Simulation summary

[rev-vdW-DF2] PtAg5 [P-62m] (remark: doubtful: it includes the strain energy of another functional's geometry): heat of formation = 0.02 eV per atom
[GGA-PBEsol] Ag5Ge [R32]: heat of formation = 0.03 eV per atom